## ClHIK in #6
hybrid DFT (HSE06) results
atomic volume: 38.8 A^3/atom